Crystal; Space group; System; Method; Remark; Relative energy ΔE with respect to the most favorable terrace site [eV]
Cu; Fm-3m; P adatom on the (111) surface, unreconstructed, with the B step (close-packed, with a triangular microfacet), on the vicinal (332) surface with terraces 11.7 Å wide, one P per 7.6 Å of step, with P at the step, bonded to 1 Cu of the step's foot, 2 Cu of the step's edge and 2 Cu of the terrace; PBEsol; not checked against measurements; -0.79